Simulation summary

clean cubic TaN(100) in a distorted geometry, surface Ta atom (bonded to 5 N, and to O of the adsorbate; 0.2 Å below the adsorbate-free surface's top heavy atom) beside intact adsorbed MoOCl4, adsorbed at a surface density of 0.65 × 10¹⁴ per cm² | RPBE ΔSCF on r2SCAN+rVV10 geometries (remark: its lab check passed, but had no case like this; the thin slab distorts; the surface is metastable, as it has a lower form; partly dissociated, with a bond stretched by over 18%; the slab is probably too thin, so it may be 0.4 eV off; its calibration, in a metal, may not carry over; at best metastable, as a reacted form is lower) | Ta 4f7/2 binding energy (referenced to the Fermi level, calibrated to one measured line): 24.05 eV